First-principles data

rev-vdW-DF2 run on clean rutile GeO2(110) slab, ordered monolayer of the phosphonic acid C12H27O3P (R-PO(OH)2 → RPO3H* + H*, R = dodecyl, H* on a surface anion), 3.74 molecules/nm², 2 per cell (remark: this kind of calculation missed its lab check; sensitive to the slab's thickness) finished: film thickness from the topmost atom of the uncoated substrate to the topmost atom of the monolayer, ignoring hydrogen = 11.8 Å
BEEF-vdW on rev-vdW-DF2 geometries run on clean wz-ZnO(10-10) surface, ordered monolayer of the carboxylic acid C5H10O2 (R-COOH → RCOO* + H*, R = butyl, H* on a surface anion) (remark: not checked against measurements; a small difference, which magnifies errors) finished: differential reaction energy per molecule from 2.98 to 3.98 molecules/nm² (negative = favorable) = -1.2 eV, differential reaction energy per molecule from 3.98 to 4.47 molecules/nm² (negative = favorable) = -1.0 eV